Calculated properties

crystal; space group; theory; average volume per atom [A^3/atom]
Sn₂SiGeO₈; Imm2, no. 44; PBE+D3(BJ); 10.7